compound & space group & system & method & result \\
\hline
ordered Sn0.5Ge0.1Si0.4 & Cm & neutral interstitial Ge, 30-atom cell & r2SCAN meta-GGA & near-Fermi-level density of states (DOS, window half-width ≈ 0.4 eV) 0.319 states/eV per atom \\
HfTiGe2Si2 & C2 & - & MACE-MPA-0 (machine-learned potential) & bulk elastic modulus 140 GPa \\